Calculated properties

CaMgPd$_{2}$O$_{6}$ (calcium magnesium palladium oxide) (Amm2, #38) by r2SCAN+D3(BJ) => calculated VBM–CBM gap 1.3 eV
ordered Sn$_{0.2}$Ge$_{0.4}$Si$_{0.4}$ (R3m, #160) by GGA-PBEsol => calculated VBM–CBM gap 0.0 eV
Ni3AgN (Pm-3m), +3% biaxial strain in the (001) plane by HSE06 => calculated VBM–CBM gap 0.0 eV
Hg3 Mg3 S4 Se2 (P3m1, #156), constrained to the Cd$_{3}$Hg$_{3}$S$_{4}$Se$_{2}$ lattice by r²SCAN => calculated VBM–CBM gap 0.3 eV
hexagonal zinc monosulfide, uniaxial strain ε = -1.2% along [11-20] by HSE06 => calculated VBM–CBM gap 3.3 eV [expt.: unstrained ZnS (2H, P63mc): band gap 3.91 eV (2 K, gap at Gamma)]
Mg$_{2}$V$_{2}$O$_{7}$ (magnesium pyrovanadate) (C2/m, #12) by HSE06 => calculated VBM–CBM gap 3.9 eV
AgPd$_{5}$Al$_{4}$ intermetallic (P4/mmm, #123) by HISS => calculated VBM–CBM gap 0.0 eV
layered lithium niobite, uniaxially strained by -3% along [11-20], zero transverse strain by evGW@r2SCAN => calculated VBM–CBM gap 2.6 eV
As1 Ca2 F1 (Pmmn, #59), constrained to the Ca$_{2}$PF lattice by HSE06 => calculated VBM–CBM gap 1.7 eV
ordered MgSe$_{0.25}$Te$_{0.75}$ (I-42m, #121), +1.6% biaxial strain in (001), no Poisson relaxation by DD-RSH-CAM+SOC => calculated VBM–CBM gap 3.3 eV
As1 Cd1 Se1 Tl1 (R3m, #160) by GGA-PBEsol => calculated VBM–CBM gap 0.0 eV
CdAs2 (I4122), -0.8% uniaxial strain along [110] by r²SCAN => calculated VBM–CBM gap 0.6 eV [expt.: unstrained CdAs2 (tetragonal, I4122): band gap 1.0 eV]
TiCu$_{2}$Al$_{3}$ intermetallic (P4/mmm, #123) by HSE06 => calculated VBM–CBM gap 0.0 eV
Ti$_{5}$Mo intermetallic (Cmmm, #65), constrained to the V$_{5}$Mo lattice by LDA (VWN) => calculated VBM–CBM gap 0.0 eV
Cd$_{2}$MgZn$_{3}$S$_{6}$ (cadmium magnesium zinc sulfide) (P1, #1) by HSEsol => calculated VBM–CBM gap 2.8 eV
Rb$_{2}$KBr$_{3}$ (rubidium potassium bromide) (P-3m1, #164) by DD-RSH-CAM => calculated VBM–CBM gap 7.5 eV